First-principles data

ordered Hf₀.₅Zr₀.₅O₂ (Pc), C_O–Si_Hf, an ordered alloy, in its lowest form at each charge
functional: DD-r2SCAN
remark: not checked against measurements
relaxation volume (charge -2, Fermi level at the valence band top): 9.2 Å³
relaxation volume (charge -2, Fermi level at the conduction band bottom): 4.9 Å³
slope of the formation energy with tensile biaxial strain in the (001) plane (charge -2, Fermi level at the valence band top): -198 meV/%
slope of the formation energy with tensile strain under uniaxial stress along [100] (charge -2, Fermi level at the valence band top): -23 meV/%